Calculated properties

Y₆Co₂In (Immm) by r2SCAN+rVV10 => elongation of the equilibrium crystal habit 1.13, Wulff shape flatness 1.01, dominant facet family's share of the equilibrium crystal shape (ECS) area 17 %, mean specific surface energy of the Wulff polyhedron 1.311 J/m², nanoparticle formation energy (size 5 nm) 0.034 eV/atom, Wulff shape sphericity Ψ 0.96
Mg₂Pd₅Tl (Pbam) by r²SCAN => V/N 16 Å³ per atom
ZnIn2GeN4 (I-42m) by HSE => HSE06 Fermi surface complexity factor for electrons 0.9, HSE06 conduction-band effective mass in the light-mass direction 0.14 m0, HSE06 conduction-band effective mass in the heavy-mass direction 0.15 m0, smallest HSE06 direct gap between the first and second conduction bands near the band edge 2.78 eV, assured HSE06 conduction-band complexity factor 0.9, assured electron density-of-states effective mass (HSE06) 0.14 m0
MnWO4 (P2/c) by r2SCAN+U+rVV10 => calculated min. direct gap 2.59 eV
dolomite-type barium titanium borate (R3̄) by HSE => calculated min. direct gap 4.23 eV
β-copper tetraborate by r2SCAN+U => calculated density 4.07 g/cm^3, energy relative to competing phases 22 meV per atom
ScPtAl₂ (Cmcm) by r²SCAN => calculated density 7.06 g/cm^3, energy relative to competing phases -22 meV per atom, cohesive energy Ec 5.27 eV/atom, electronic DOS g(EF) 0.37 per eV per atom
Ga3O3(PO4) (R3m) by HSE => calculated min. direct gap 5.51 eV, bandgap calculated with spin–orbit coupling (SOC) 5.51 eV
PtSiSb (Pbca) by HSE06 with spin-orbit coupling where it matters, at 300 K => HSE06 density-of-states hole mass mdh 0.75 m0
K5CuSb2 (R-3m) by r2SCAN+rVV10 => formation energy -0.5 eV/atom
MgGa₂GeN₄ (I4̄2m) by r2SCAN+rVV10 => compression modulus 184 GPa
Sc₂Ni₅B₄ (C2/m) by r²SCAN => V/N 11 Å³ per atom
TiVO3 (R3c), neutral O vacancy, O-rich by r²SCAN => defect formation enthalpy ΔHf 6.1 eV
(100) Sc₂RhGa₈ surface (P4/mmm) by r²SCAN => E_surf 1.2 J/m²
Sr2Ag2Al (Fdd2) by r²SCAN => calculated density 5.06 g/cm^3, energy relative to competing phases 10 meV per atom, cohesive energy Ec 2.87 eV/atom, electronic DOS g(EF) 0.77 per eV per atom
Sr3PaO6 (P21/c) by r²SCAN (remark: the magnetic order is undecided) => maximum on-site magnetic moment 0.16 Bohr magnetons, volume magnetization μ0M 0.07 T, absolute spin polarisation at the Fermi level 100 %, ferromagnetic stabilization energy relative to the lowest competing magnetic order 0.0 meV per magnetic atom
Sc5AsSe4 (I4/m) by r²SCAN => calculated density 5.01 g/cm^3, energy relative to competing phases 14 meV per atom, cohesive energy Ec 5.11 eV/atom, electronic DOS g(EF) 0.59 per eV per atom
uranium tetraboride (UB₄) (P4/mbm) by r2SCAN+rVV10 => formation energy -0.6 eV/atom; vs lab value: formation enthalpy -245.6 kJ/mol (298 K)
Te2O3F2 (P-1) by G0W0 with the Bethe-Salpeter equation (from r2SCAN) (remark: estimated for the indirect exciton, with the direct one at 4.86 eV) => calculated optical gap E_opt from G_0W_0 plus the Bethe-Salpeter equation 4.66 eV
In₂BiTe (R3̄m) by r2SCAN+rVV10 => calculated band gap Eg 0.0 eV
NbPdSi (Pnma) by r²SCAN => shear elastic modulus 90 GPa, Young's modulus 235 GPa
cubic LiRhO₂ by r2SCAN+rVV10 => calculated band gap Eg 1.9 eV
Rb3TlAu6Se5 (P-62c) by r2SCAN+rVV10 => V/N 29 Å³ per atom
Rb3MnBr5 (I4/mcm) by r²SCAN => V/N 36 Å³ per atom